DFT results

At the optB88-vdW//r²SCAN+rVV10 level, the reaction O-[C5H13O2Si]* + Hf(OtBu)4 → O-Hf(OtBu)3* + [C5H13O2Si]OtBu* (Hf(OtBu)4 = tetrakis(tert-butoxo)hafnium) at a full inhibitor layer of trimethoxy(propyl)silane (bound by Si(nPr)(OMe)3 + H* → SiC5H13O2* + CH4O; 2.5 per nm²), less one molecule per cell, on amorphous HfO2 film surface with an areal OH density of 6.7/nm² (in-plane cell area 1.19 nm²) (remark: not checked against measurements; an unconfirmed saddle; one patch of a glass that a learned potential made) shows a transition-state energy (relative to the separated reactants) of 0.46 eV.
At the r²SCAN+rVV10 level, the reaction HfCpCl3 → Hf(C5H5)Cl2* + Cl* (HfCpCl3 = trichloro(cyclopentadienyl)hafnium) at a full inhibitor layer of acetic acid (bound by AcOH → C2H3O2* + ½ H2; 7.6 per nm²), less one molecule per cell, on clean (0001) facet of Ru (in-plane cell area 1.57 nm²) (remark: not checked against measurements; from a constrained structure, not a true saddle; the inhibitors move aside, over an unknown barrier) shows a transition-state energy (relative to the separated reactants) of 2.27 eV, an activation barrier (from the adsorbed state) of 2.71 eV and a shift of the transition-state energy by the inhibitor (inhibited less uninhibited surface, each at its best site) of 5.15 eV.
According to optB88-vdW//r²SCAN+rVV10, the reaction MoCp2H2 → MoH(C5H5)2* + H* (MoCp2H2 = bis(cyclopentadienyl)dihydridomolybdenum) at a full inhibitor layer of bis(dimethylamino)dimethylsilane (bound by SiMe2(NMe2)2 → SiC4H12N* + C2H6N*; 1.3 per nm²), less one molecule per cell, on bare W(110) (1.48 nm² cell) (remark: not checked against measurements) has a transition-state energy (relative to the separated reactants) of -3.46 eV, an activation barrier (from the adsorbed state) of 0.41 eV, a shift of the transition-state energy by the inhibitor (inhibited less uninhibited surface, each at its best site) of 0.81 eV and a reaction energy (from the separated reactants to the adsorbed products) of -3.77 eV.
At the optB88-vdW//r²SCAN+rVV10 level, the reaction O-[C3H9Si]* + Mo(NtBu)2(NMe2)2 → O-Mo(NtBu)2(NMe2)* + [C3H9Si]NMe2 (Mo(NtBu)2(NMe2)2 = bis(tert-butylimido)bis(dimethylamido)molybdenum) at a full inhibitor layer of (dimethylamino)trimethylsilane (bound by SiMe3(NMe2) + H* → SiC3H9* + C2H7N; 2.7 per nm²) on amorphous Al2O3 with 7.2 OH per nm² (1.11 nm² cell) (remark: not checked against measurements; one patch of a glass that a learned potential made; the slab has a lower form) shows a transition-state energy (relative to the separated reactants) of 1.04 eV, a reaction energy (from the separated reactants to the adsorbed products) of 0.16 eV and a reaction energy (from the separated reactants to the separated products) of 0.69 eV.
At the optB88-vdW//r²SCAN+rVV10 level, the reaction O-H* + Hf(OtBu)4 → O-Hf(OtBu)3* + tBuOH (Hf(OtBu)4 = tetrakis(tert-butoxo)hafnium) at a full inhibitor layer of acetic acid (bound by AcOH + OH* → C2H3O2* + H2O; 3.4 per nm²), less one molecule per cell, on amorphous SiO2 with 4.1 OH per nm² (1.45 nm² cell) (remark: not checked against measurements; an unconfirmed saddle; one patch of a glass that a learned potential made; the slab has a lower form) shows a transition-state energy (relative to the separated reactants) of -1.24 eV and an activation barrier (from the adsorbed state) of 0.21 eV.
At the RPBE//r²SCAN+rVV10 level, the reaction C6H13S* + H2O → HexSH + OH* at a full inhibitor layer of hexanethiol (bound by HexSH → C6H13S* + ½ H2; 6.1 per nm²) on clean (111) facet of Cu (in-plane cell area 1.48 nm²) (remark: r2SCAN+rVV10 missed its lab check on layers' densities and losses; a higher saddle may lie on the way) shows a transition-state energy (relative to the separated reactants) of 2.01 eV and a largest barrier from a minimum on the path itself of 0.74 eV.
According to HSE06-D3(BJ)//r²SCAN+rVV10, the reaction O-H* + Ru(EtCp)2 → O-Ru(EtCp)* + EtCpH (Ru(EtCp)2 = bis(ethylcyclopentadienyl)ruthenium) at a full inhibitor layer of aniline (bound by aniline + OH* → C6H6N* + H2O; 2.7 per nm²) on amorphous TiO2 film surface with an areal OH density of 4.1/nm² (in-plane cell area 1.46 nm²) (remark: not checked against measurements; one patch of a glass that a learned potential made) has a transition-state energy (relative to the separated reactants) of 1.67 eV, an activation barrier (from the adsorbed state) of 2.90 eV, a shift of the transition-state energy by the inhibitor (inhibited less uninhibited surface, each at its best site) of 1.33 eV, a reaction energy (from the separated reactants to the adsorbed products) of 0.50 eV and a reaction energy (from the separated reactants to the separated products) of 1.65 eV.
At the r²SCAN+rVV10 level, the reaction O-H* + Hf(NO3)4 → O-Hf(NO3)3* + HNO3 on β-phase Si3N4(0001) covered by 6.0 OH and 6.0 NH per nm² (in-plane cell area 1.50 nm²) (remark: this method missed its lab check on barriers; the slab has a lower form) shows a transition-state energy (relative to the separated reactants) of -0.78 eV.
At the optB88-vdW//r²SCAN+rVV10 level, the reaction Ru(EtCp)2 → C14H17Ru* + H* (by C-H scission, on the surface's metal atoms; Ru(EtCp)2 = bis(ethylcyclopentadienyl)ruthenium) at a full inhibitor layer of butylphosphonic acid (bound by BuPO3H2 → PC4H10O3* + ½ H2; 5.6 per nm²) on pristine (100) surface of TiN (in-plane cell area 1.78 nm²) (remark: not checked against measurements; a surface atom is drawn up, over an unknown barrier; from a constrained structure, not a true saddle; its electronic state is in doubt) shows a transition-state energy (relative to the separated reactants) of 9.29 eV, an activation barrier (from the adsorbed state) of 9.89 eV and a shift of the transition-state energy by the inhibitor (inhibited less uninhibited surface, each at its best site) of 9.08 eV.
At the r²SCAN on r²SCAN+rVV10 geometries level, the reaction Si-O + NH3 → Si-NH2 + H-O of one molecule with one Si-O bond in FSG (SiOF) with 7 at.% F (modeled as Si36F8O68) (arithmetic mean across 3 typical bonds) (remark: barely checked against measurements; the glass is a bond-switching model; probably about 0.2 eV too low, to judge by coupled cluster on molecules) shows a transition-state energy (relative to the free gas and the empty glass) of 1.71 eV.
At the rev-vdW-DF2 on r²SCAN+rVV10 geometries level, the reaction B-O + HCl → B-Cl + H-O of one molecule with one B-O bond in borophosphosilicate glass with three B and two P to 14 Si (modelled as Si28B6P4O75) (mean over 3 typical bonds) (remark: barely checked against measurements; the glass is a bond-switching model; probably about 0.2 eV too low, to judge by coupled cluster on molecules; at some sites the attacked bond doesn't fully break) shows a transition-state energy (relative to the free gas and the empty glass) of 1.42 eV and an activation barrier (from the molecule's lowest state beside the bond) of 1.49 eV.
According to HSE06-D3(BJ)//r²SCAN+rVV10, the reaction [C4H11O3P]* + Ru(tmm)(CO)3 → [C4H11O3P]Ru(tmm)(CO)2* + CO (Ru(tmm)(CO)3 = tricarbonyl(trimethylenemethane)ruthenium) at a full inhibitor layer of butylphosphonic acid (bound by BuPO3H2 + OH* → PC4H10O3* + H2O; 4.5 per nm²), less one molecule per cell, on hydroxylated monoclinic ZrO2(-111), with 4.5 bridging OH per nm² (1.33 nm² cell) (remark: not checked against measurements; from a constrained structure, not a true saddle; the reference layer relaxed to a lower form) has a transition-state energy (relative to the separated reactants) of 1.92 eV and an activation barrier (from the adsorbed state) of 2.49 eV.
At the r²SCAN on r²SCAN+rVV10 geometries level, the reaction Si-N + CH3OH → Si-OCH3 + H-N of one molecule with one Si-N bond in hydrogenated amorphous silicon nitride (SiN:H) with 20% H (modelled as Si44N62H26) (at one 1.74 Å bond picked as typical, with the attacked Si bonded to 1 H and 3 N, and the leaving N to 3 Si at angles of 111° and 126° to the bond) (remark: barely checked against measurements; the glass is a bond-switching model; probably about 0.2 eV too low, to judge by coupled cluster on molecules; the attacked bond doesn't fully break) shows a transition-state energy (relative to the free gas and the empty glass) of 2.96 eV and an activation barrier (from the molecule's lowest state beside the bond) of 1.16 eV.
According to r²SCAN+rVV10, the reaction O-H* + MoO2Cl2 → O-MoOCl2(OH)* at a full inhibitor layer of ethanol (bound by EtOH + OH* → C2H5O* + H2O; 4.7 per nm²), less one molecule per cell, on amorphous Ta2O5 film surface with an areal OH density of 4.7/nm² (in-plane cell area 1.27 nm²) (remark: not checked against measurements; one patch of a glass that a learned potential made; the slab has a lower form) has a transition-state energy (relative to the separated reactants) of -0.53 eV, an activation barrier (from the adsorbed state) of 0.69 eV, a shift of the transition-state energy by the inhibitor (inhibited less uninhibited surface, each at its best site) of 1.12 eV and a reaction energy (from the separated reactants to the adsorbed products) of -0.73 eV.
According to rev-vdW-DF2//r²SCAN+rVV10, the reaction MoO2Cl2 → MoO2Cl* + Cl* at a full inhibitor layer of 1,3-dimethylimidazol-2-ylidene (bound by IMe → C5H7N2* + ½ H2; 2.6 per nm²) on clean (110) facet of Mo (in-plane cell area 1.54 nm²) (remark: not checked against measurements; an unconfirmed saddle; the inhibitors move aside, over an unknown barrier) has a transition-state energy (relative to the separated reactants) of -1.30 eV and an activation barrier (from the adsorbed state) of 0.16 eV.
At the rev-vdW-DF2//r²SCAN+rVV10 level, the reaction NH2* + butanal → N=C4H8* + H2O on AlN(0001) with 3/4 ML NH2 and 1/4 ML NH3 on the top-layer Al atoms (in-plane cell area 1.00 nm²) (remark: r2SCAN+rVV10 missed its lab check on barriers; a higher saddle may lie on the way; a lower path may exist; other bonds change too; the polar slab has an unscreened field) shows a transition-state energy (relative to the separated reactants) of 1.58 eV.